Compound & Space group & System & Method & Mean outward shift of the defect site's first shell of neighbours [Å] & Largest shift of a host atom [Å] \\
\hline
NbCoAl & Amm2 & neutral Al-on-Co antisite (site 2 of 3), 36-atom cell & r²SCAN & 0.120 & 0.174 \\
TaNbW$_{6}$ & #123 & neutral vacancy on the niobium sublattice, 32-atom cell & r²SCAN & -0.052 & 0.052 \\
V$_{6}$RhGa & #200 & neutral vacancy on the gallium sublattice, 32-atom cell & r²SCAN & -0.018 & 0.026 \\
InGa$_{3}$NAs$_{3}$ & #6 & neutral vacancy on the gallium sublattice (next to 4 As), 32-atom cell & r²SCAN & -0.577 & 2.122 \\